formula	symmetry	theory	V/N [Å^3/atom]
monoclinic U3P3S	C2	r2SCAN	20.8
orthorhombic NaCs2I3	Pnma	HSEsol	48.3